First-principles data

crystal, space group, system, functional, average nearest-neighbor outward relaxation at the defect site [angstrom], greatest distance moved by any host atom [angstrom]
BaLaCuO4, I4mm, "neutral Cu vacancy, 35-atom cell", r2SCAN, 0.157, 0.314
MgScCuZn, F-43m, "neutral zinc-on-scandium antisite, periodic cell with 32 atoms", r2SCAN, -0.116, 0.137
Y2FeC4, Ibam, "neutral vacancy on the carbon sublattice (7-fold site), periodic cell with 28 atoms", PBEsol, -1.293, 1.295
Zr3SSe4Te, P3m1, "neutral vacancy on the tellurium sublattice, periodic cell with 36 atoms", r2SCAN+D3(BJ), 0.059, 0.060
WRuGe2, Fm-3m, "neutral vacancy on the ruthenium sublattice, periodic cell with 32 atoms", r2SCAN, 0.087, 0.087
MoRhPt, I4mm, "neutral rhodium-on-platinum antisite, periodic cell with 27 atoms", r2SCAN, -0.014, 0.018
In2PSb, P1, "neutral P vacancy (site 1 of 2), 36-atom cell", r2SCAN, -0.283, 0.618
Ag2HgSnTe4, I-42m, "neutral vacancy on the tellurium sublattice, periodic cell with 32 atoms", r2SCAN, 0.410, 0.849
HfTa2Si2, P4/mbm, "neutral vacancy on the hafnium sublattice, periodic cell with 30 atoms", r2SCAN, -0.122, 0.127
ZrPtPdIn, F-43m, "neutral vacancy on the palladium sublattice, periodic cell with 32 atoms", r2SCAN, -0.040, 0.055
Ba2MnAs2O8, P-1, "neutral O vacancy (site 2 of 4), 26-atom cell", HSE06, -0.157, 0.431
Nb3WV2C6, Pm, "neutral vacancy on the niobium sublattice (site 3 of 3), periodic cell with 24 atoms", r2SCAN, 0.025, 0.201
RhPt5In2, Pbam, "neutral platinum-on-rhodium antisite, periodic cell with 32 atoms", r2SCAN, 0.014, 0.022
TaNb3W2C3, P3m1, "neutral W-on-Ta antisite, 36-atom cell", r2SCAN, -0.015, 0.027
Sc10Sn3Sb3, P-62m, "neutral vacancy on the tin sublattice, periodic cell with 32 atoms", r2SCAN, -0.010, 0.096
LaMnGe, P4/nmm, "neutral vacancy on the manganese sublattice, periodic cell with 24 atoms", PBEsol, -0.205, 0.320
KNaPb2Br6, R3, "neutral sodium-on-lead antisite (site 1 of 2), periodic cell with 30 atoms", r2SCAN, -0.016, 0.185
La3Ag3Zn8, C2/m, "neutral vacancy on the lanthanum sublattice (site 2 of 2), periodic cell with 28 atoms", r2SCAN, -0.087, 0.277
HgMnF6, R-3, "neutral vacancy on the fluorine sublattice, periodic cell with 32 atoms", r2SCAN, -0.138, 0.611
RhPtNiAl3, P4mm, "neutral vacancy on the nickel sublattice, periodic cell with 24 atoms", r2SCAN, -0.040, 0.044
GaAlAs2, P1, "neutral vacancy on the aluminum sublattice (site 2 of 3), periodic cell with 24 atoms", r2SCAN, -0.053, 0.095
TiMo3S7Te, P3m1, "neutral molybdenum-on-sulfur antisite (site 6 of 7), periodic cell with 36 atoms", rVV10, -0.098, 0.120
Ga2NAs, R3m, "neutral vacancy on the arsenic sublattice, periodic cell with 28 atoms", r2SCAN, -0.206, 0.453
ScNiAl, P31m, "neutral vacancy on the nickel sublattice (6-fold site), periodic cell with 27 atoms", r2SCAN, -0.189, 0.254